DFT results

Task: estimate the PET-MAD-S 1.6 (machine-learned potential) result for a neutral Ti antisite on the Mo site (Ti_Mo) in trigonal TiMoC (space group P3m1, no. 156) (27-site supercell, all Δμ = 0 relative to the elemental phases).
Answer: formation energy -0.88 eV

Task: estimate the r²SCAN+D3(BJ) result for a neutral Te-site vacancy (V_Te) (next to 3 Ti) in trigonal TiMoSe2Te2 (space group P3m1, no. 156) (24-site supercell, all Δμ = 0 relative to the elemental phases).
Answer: formation energy 0.83 eV

Task: estimate the PET-OMat-S+D3(BJ) (machine-learned potential) result for a neutral Ga-site vacancy (V_Ga) (site 2 of 2) in 2H ε-GaSe (biaxially strained by -0.75% in the (0001) plane, supercell of 32 atoms, selenium-rich).
Answer: formation energy 1.17 eV

Task: estimate the LDA result for a neutral In-site vacancy (V_In) in tetragonal Na3In (space group I4/mmm, no. 139) (Na-rich environment, 32 atoms per supercell) (remark: doubtful: it includes the strain energy of another functional's geometry).
Answer: formation energy 0.36 eV

Q: What does PBE give for a neutral Ag-on-As antisite (next to 3 Ag) in Sr2PtAgAs2 (space group P-6m2) (24-atom cell, from the pure elements) (remark: doubtful: it includes the strain energy of another functional's geometry)?
A: The formation energy is 1.87 eV.

Task: estimate the PBE result for a neutral Ge-on-Si antisite (next to 2 Ge and 2 Si) in Ge2Si (space group C2/m) (36-atom cell, Si-rich).
Answer: formation energy -0.05 eV

Q: What does PBE give for a neutral Te vacancy (site 1 of 2) in a sheet of WTe2 (36-atom cell, W-rich)?
A: The formation energy is 1.83 eV.

Q: What does r²SCAN give for a neutral P-on-Ga antisite in zinc-blende GaP (space group F-43m) (32-atom cell, P-rich)?
A: The formation energy is 2.21 eV.

Q: What does LDA give for a neutral Au-site vacancy (V_Au) in tetragonal Mg6AuAg (space group P4/mmm, no. 123) (32-site supercell, all Δμ = 0 relative to the elemental phases) (remark: doubtful: it includes the strain energy of another functional's geometry)?
A: The formation energy is 2.14 eV.

Q: What does r²SCAN+rVV10 give for neutral Li in an interstitial position (Li_i) in beta-Sn3N4 (N-rich environment, 28 atoms per supercell) (remark: doubtful: it includes the strain energy of another functional's geometry)?
A: The formation energy is -0.98 eV.

Task: estimate the PET-MAD-S 1.6 (machine-learned potential) result for a neutral N-site vacancy (V_N) (site 2 of 2) in orthorhombic Hf4CN3 (space group Cmmm, no. 65) (32-site supercell, all Δμ = 0 relative to the elemental phases).
Answer: formation energy 3.54 eV

Q: What does PBEsol give for a neutral Sc-site vacancy (V_Sc) (site 1 of 2) in monoclinic Sc3Al2N5 (space group C2/m, no. 12) (30-site supercell, all Δμ = 0 relative to the elemental phases)?
A: The formation energy is 9.15 eV.

Task: estimate the LDA result for a neutral P antisite on the As site (P_As) in orthorhombic InGaPAs (space group Pmm2, no. 25) (32-site supercell, all Δμ = 0 relative to the elemental phases) (remark: doubtful: it includes the strain energy of another functional's geometry).
Answer: formation energy -0.04 eV

Q: What does LDA give for the neutral Mn self-interstitial (Mn_i) in cubic Mn2Co21B6 (space group Fm-3m, no. 225) (29-site supercell, all Δμ = 0 relative to the elemental phases) (remark: doubtful: it includes the strain energy of another functional's geometry)?
A: The formation energy is 0.73 eV.

Task: estimate the PBEsol result for a neutral Se-site vacancy (V_Se) (site 2 of 3) in monoclinic Al2Se3 (space group Cc, no. 9) (Al-rich environment, 30 atoms per supercell).
Answer: formation energy 1.90 eV

Task: estimate the SCAN result for a neutral Si-site vacancy (V_Si) (site 3 of 3) in monoclinic Ge7Si3 (space group Cm, no. 8) (Si-rich environment, 30 atoms per supercell) (remark: doubtful: it includes the strain energy of another functional's geometry).
Answer: formation energy 3.09 eV

Q: What does r²SCAN give for the neutral Ti self-interstitial (Ti_i) in orthorhombic Ba2SnTiO6 (space group Amm2, no. 38) (30-site supercell, all Δμ = 0 relative to the elemental phases) (remark: doubtful: it includes the strain energy of another functional's geometry)?
A: The formation energy is 4.16 eV.

Task: estimate the PBEsol result for a neutral Cd antisite on the Te site (Cd_Te) (site 2 of 3) in monoclinic CdZnSeTe (space group Cm, no. 8) (24-site supercell, all Δμ = 0 relative to the elemental phases).
Answer: formation energy 2.62 eV

Q: What does SevenNet-l3i5 (machine-learned potential) give for a neutral Al-site vacancy (V_Al) (site 2 of 5) in monoclinic Al5P2As3 (space group Cm, no. 8) (30-site supercell, all Δμ = 0 relative to the elemental phases)?
A: The formation energy is 2.73 eV.

Q: What does LDA give for a neutral In-site vacancy (V_In) (site 2 of 3) in orthorhombic In3Ga2P3As2 (space group Imm2, no. 44) (30-site supercell, all Δμ = 0 relative to the elemental phases)?
A: The formation energy is 3.51 eV.

Q: What does MACE-MPA-0 (machine-learned potential) give for the neutral O self-interstitial (O_i) in monoclinic LaYTa2O8 (space group P2, no. 3) (24-site supercell, all Δμ = 0 relative to the elemental phases)?
A: The formation energy is 1.11 eV.

Task: estimate the PBE result for a neutral W-site vacancy (V_W) in delta-WC (biaxially strained by +0.5% in the (0001) plane, supercell of 36 atoms, tungsten-rich).
Answer: formation energy 6.31 eV

Task: estimate the MACE-MPA-0 (machine-learned potential) result for neutral C in an interstitial position (C_i) in L12 Ag3In (In-rich environment, 32 atoms per supercell).
Answer: formation energy 3.80 eV

Q: What does SevenNet-0 (machine-learned potential) give for a neutral Cd antisite on the Zn site (Cd_Zn) (site 1 of 3) in monoclinic MgCd2Zn3O6 (space group Cm, no. 8) (36-site supercell, all Δμ = 0 relative to the elemental phases)?
A: The formation energy is 1.05 eV.

Task: estimate the PBEsol result for a neutral O-site vacancy (V_O) (site 2 of 3) in orthorhombic Ta2O5 (space group Cmmm, no. 65) (Ta-rich environment, 28 atoms per supercell).
Answer: formation energy 1.91 eV

Q: What does PBE give for a neutral Ge antisite on the Si site (Ge_Si) (site 1 of 2) in monoclinic Si3GeO8 (space group C2, no. 5) (24-site supercell, all Δμ = 0 relative to the elemental phases)?
A: The formation energy is 3.63 eV.

Task: estimate the MACE-MPA-0 (machine-learned potential) result for a neutral Al-site vacancy (V_Al) (next to 6 Al, 1 Cu and 4 Ni) in trigonal PtNi2Cu2Al5 (space group P3m1, no. 156) (30-site supercell, all Δμ = 0 relative to the elemental phases).
Answer: formation energy 2.23 eV

Q: What does BLYP give for a neutral Na antisite on the Al site (Na_Al) in tetragonal NaAlSi (space group P4/nmm, no. 129) (24-site supercell, all Δμ = 0 relative to the elemental phases)?
A: The formation energy is 1.21 eV.

Task: estimate the revPBE result for a neutral In antisite on the Al site (In_Al) in rhombohedral MgInAlO4 (space group R3m, no. 160) (28-site supercell, all Δμ = 0 relative to the elemental phases) (remark: doubtful: it includes the strain energy of another functional's geometry).
Answer: formation energy 4.46 eV

Task: estimate the MACE-MPA-0 (machine-learned potential) result for neutral Li in an interstitial position (Li_i) in zincblende AlP (space group F-43m, no. 216) (P-rich environment, 32 atoms per supercell).
Answer: formation energy 0.32 eV

Task: estimate the r²SCAN result for a neutral Ti-site vacancy (V_Ti) (site 1 of 2) in rhombohedral BaSrTi2O6 (space group R3m, no. 160) (30-site supercell, all Δμ = 0 relative to the elemental phases) (remark: doubtful: it includes the strain energy of another functional's geometry).
Answer: formation energy 15.31 eV

Q: What does PET-OMat-S (machine-learned potential) give for a neutral Ta-site vacancy (V_Ta) (next to 3 C and 3 N) in trigonal Ta2Nb2CN3 (space group P3m1, no. 156) (32-site supercell, all Δμ = 0 relative to the elemental phases)?
A: The formation energy is 4.58 eV.